Computed values

MgNi3O7 (space group P63, #173), (11-20) slab, ISPIN = 1 by r²SCAN → work function 6.0 eV
Mg3Ta3Nb3O11 (space group P3m1, #156) by r²SCAN → enthalpy of formation -2.7 eV/atom
vanadium(IV) telluride (VTe2) (space group C2/m, #12) by r²SCAN+rVV10 → mass per unit volume 6.52 g/cm^3, E_compound − E_competing phases 101 meV per atom, cohesive energy of the solid 3.73 eV/atom, total density of states (TDOS) at E_F 0.48 per eV per atom
Ca2Pt6B (space group Fm-3m, #225) by r²SCAN → enthalpy of formation -0.8 eV/atom
K3CuIn4Se8 (space group P21) by HSE06 → theoretical energy band gap 2.4 eV
Nd4NiSi3O13 (space group P63, #173), temperature: 300 by r²SCAN → four-phonon scattering fraction for heat-carrying modes at room temperature from the Boltzmann transport equation with r2SCAN 16.0 %, phonon mean free path at which the normalized cumulative κ_L reaches 0.5 (BTE with r2SCAN, T = 300 K) 5.6 nm
Cu12Be3Si4 (space group I-43d) by r²SCAN → shear modulus G 75 GPa, modulus of elasticity 196 GPa
Ba2Ti3O8 (space group C2/m, #12) by r²SCAN → volume per atom 14 Å³ per atom
MgIn3SnP5 (space group Cm) by r²SCAN+rVV10 → mass per unit volume 4.23 g/cm^3, E_compound − E_competing phases 18 meV per atom, cohesive energy of the solid 3.45 eV/atom
CaGeTe2 (space group R-3m, #166) by r²SCAN+rVV10 → total (electronic + ionic) dielectric constant 69
copper tantalum selenide (Cu3TaSe4) (space group P-43m, #215) by B3LYP → high-frequency relative permittivity 5.37, frequency of the lowest Γ-point optical mode 69 1/cm, max. Gamma-point phonon frequency (incl. LO/TO splitting) 279 1/cm
WB6O12 (space group R-3, #148) by HSE06 → theoretical smallest direct gap 4.99 eV
Nb2BN (space group Cmcm, #63), spin-orbit: if heavy by r²SCAN with the coupling to phonons → γ (r2SCAN, with SOC correction if any) 4.22 mJ/(mol K²)
Sc7O8 (space group Fm-3m) by r²SCAN → ρ_ph(300 K) along the best-conducting direction (r2SCAN) 33.50 μΩ cm, resistivity anisotropy ρ_max/ρ_min (r2SCAN) 1.00, ρ_ph(77 K) from Ziman's resistivity formula 2.44 μΩ cm, phonon-limited temperature coefficient of resistivity α (r2SCAN, 300 K) 0.423 % per K, r2SCAN Drude scattering time τ at room temperature 6.8 fs, unscreened plasma frequency ω_p from the r²SCAN functional 4.63 eV
ZnTh6S4 (space group Cmcm, #63) by r²SCAN → total magnetic moment per atom 0.0 Bohr magnetons per atom
Ba3CeSe7 (space group Imm2, #44) by r²SCAN+rVV10 → shear modulus G 20 GPa, modulus of elasticity 52 GPa